Formula  Symmetry  Method  Average volume per atom [Å3/atom]
ZrSeS  #10  r2SCAN+rVV10  32.3